Simulation summary

Task: estimate the r²SCAN+rVV10 result for a free-standing (100) film of 12 cation layers cut from antipolar orthorhombic (Pbca) ZrO2 (indexed on a 10.1 × 5.3 × 5.1 Å cell, bare) (remark: not checked against measurements).
Answer: layer-averaged cation Bader charge (cation layer 1 from the surface, mean of top and bottom) 2.58 e, layer-averaged cation Bader charge (cation layer 2 from the surface, mean of top and bottom) 2.67 e, layer-averaged cation Bader charge (cation layer 3 from the surface, mean of top and bottom) 2.68 e, layer-averaged cation Bader charge (cation layer 4 from the surface, mean of top and bottom) 2.68 e, layer-averaged cation Bader charge (cation layer 5 from the surface, mean of top and bottom) 2.68 e and layer-averaged cation Bader charge (cation layer 6 from the surface, mean of top and bottom) 2.68 e

Q: What does r²SCAN+rVV10 give for a free-standing (100) film of 8 cation layers cut from tetragonal (P42/nmc) HfO2 (indexed on a 3.6 × 3.6 × 5.2 Å cell, at +3% biaxial strain, bare) (remark: not checked against measurements; the film left that phase as it relaxed, and what it became depends on the search)?
A: The layer-averaged cation Bader charge (cation layer 1 from the surface, mean of top and bottom) is 2.61 e, the layer-averaged cation Bader charge (cation layer 2 from the surface, mean of top and bottom) is 2.63 e, the layer-averaged cation Bader charge (cation layer 3 from the surface, mean of top and bottom) is 2.64 e and the layer-averaged cation Bader charge (cation layer 4 from the surface, mean of top and bottom) is 2.65 e.

Task: estimate the r²SCAN+rVV10 result for a free-standing Hf0.5Zr0.5O2 slab (parent phase: monoclinic P21/c, orientation: (111), cation layers: 5) (Hf/Zr alternating plane by plane, after adsorption of 1 HCl per side per 49 Å² cell) (remark: not checked against measurements; sensitive to the arrangement of H).
Answer: average Bader charge per cation in cation layer 1 from the higher-E_vac surface 2.64 e, average Bader charge per cation in cation layer 2 from the higher-E_vac surface 2.66 e, average Bader charge per cation in cation layer 3 from the higher-E_vac surface 2.66 e, average Bader charge per cation in cation layer 4 from the higher-E_vac surface 2.66 e and average Bader charge per cation in cation layer 5 from the higher-E_vac surface 2.64 e

Q: What does r²SCAN+rVV10 give for a freestanding anatase (I41/amd) TiO2 (112) slab with 6 cation layers (with 1 × (3 O → 2 N) substitution on each surface per 29 Å² cell) (remark: not checked against measurements)?
A: The layer-averaged cation Bader charge (cation layer 1 from the surface, mean of top and bottom) is 2.10 e, the layer-averaged cation Bader charge (cation layer 2 from the surface, mean of top and bottom) is 2.26 e and the layer-averaged cation Bader charge (cation layer 3 from the surface, mean of top and bottom) is 2.35 e.